First-principles data

compound & case & functional & remark & median lowest-site insertion energy E_ins (5 cells, free-gas reference, negative = bound) [eV] \\
\hline
densified non-crystalline SiO2 & one NH3 molecule & PBE0-D3(BJ) on r2SCAN+rVV10 geometries & not checked against measurements; the glass is a bond-switching model & -0.61 \\